Calculated properties

According to a mean-field microkinetic model on rev-vdW-DF2 (worse than guessing on published processes), thermal ALD of ScSi on Sc/Si-terminated ScSi(010) (axes c < a < b) from Sc(MeCp)3, then SiH4, then H2 (doses: 10 Pa for 2 s then 100 Pa for 10 s then 100 Pa for 10 s, with 5 s purges) (remark: this model missed its lab check; the model has no silicide that is richer in Si; growth from the precursor alone may be false; the precursor already loosens a ligand as it lands; the model has no sink for the precursor's carbon, so any that stays limits growth; no growth of ScSi, with solid SiC favoured; that may be false, as this functional puts deposition too far uphill) has a net growth per cycle (GPC) of Sc at 200 °C of 0.00 atoms/nm² and a net growth per cycle (GPC) of Sc at 300 °C of 0.047 atoms/nm².